DFT results

According to PBEsol, a (001)-oriented CaC2-type yttrium dicarbide surface (6.1-Å-thick slab) has a work function φ of 4.45 eV.
According to HSE12s, the (110) facet of Ca-Mg-Au-Al compound CaMgAuAl (C2/m) (8.1-Å-thick slab) has a work function φ of 3.92 eV.
According to PBEsol+SOC, the (10-11) facet of Fe-Ga compound Fe<sub>3</sub>Ga<sub>2</sub> (R-3m) (4.2-Å-thick slab) has a work function φ of 4.48 eV.
According to PBEsol, a (110)-oriented ordered Hf<sub>0.8</sub>Zr<sub>0.2</sub>C surface (I4/m) (15.5-Å-thick slab) has a work function φ of 3.84 eV.
According to PBEsol, the (100) surface of USbTe (P4/nmm) (4.2 Å film) has a work function φ of 4.45 eV.
According to HSE06, the (110) facet of V-Cr compound VCr<sub>8</sub> (I4/mmm) (12.0-Å-thick slab) has a work function φ of 4.83 eV.
According to r2SCAN+SOC, the (100) facet of strontium manganese iridium phosphide (SrMnIrP<sub>2</sub>) (I-4m2) (3.9-Å-thick slab) has a work function φ of 4.48 eV.
At the vdW-DF3-opt1 level, the (110) facet of Y-Sc-Pd compound YScPd<sub>2</sub> (Fm-3m) (7.1-Å-thick slab) shows a work function φ of 3.66 eV.
At the LDA level, the (11-20) facet of Ru-Pt compound RuPt (P-6m2) (6.9-Å-thick slab) shows a work function φ of 5.33 eV.
According to HSE06, a (110)-oriented MnP-type zirconium monotelluride surface (6.7-Å-thick slab) (remark: doubtful: the cells may differ in a second way, such as a distortion that only some of them made, so their differences needn't come from the stated change) has a work function φ of 3.65 eV.
According to BEEF-vdW, the (11-20) facet of Ta-Mo compound TaMo<sub>5</sub> (P-3m1) (8.9-Å-thick slab) has a work function φ of 4.76 eV.
According to HSE06, a (100) film of BaPtGa3 (about 11 Å thick) has a work function φ of 3.59 eV.